Crystal & System & Theory & Remark & ²⁹Si a$_{iso}$ [MHz] & ²⁹Si dipolar hyperfine coupling T (A∥ = a$_{iso}$ + 2T) [MHz] \\
\hline
c-silicon & platinum–sodium defect pair (Pt$_\text{Si}$–Na$_\text{i}$), charge 0, spin 1/2, about C1 symmetry, nucleus: Si with 1 Pt at 2.32 Å and 3 Si at 2.33 to 2.38 Å, 2.32 Å from the atom with the most spin & r2SCAN on HSE06 geometries & the ground state is unsure; the isotropic part lacks core polarization & -52.7 & -11.2 \\
4H-silicon carbide & cadmium substituting for silicon, 4H polytype, charge 0, spin 1, on the hexagonal site of Si, about Cs symmetry, nucleus: Si with 4 C at 1.86 to 1.89 Å, 1.86 Å from the atom with the most spin & PBEsol on HSE06 geometries & the isotropic part lacks core polarization & 6.09 & -0.54 \\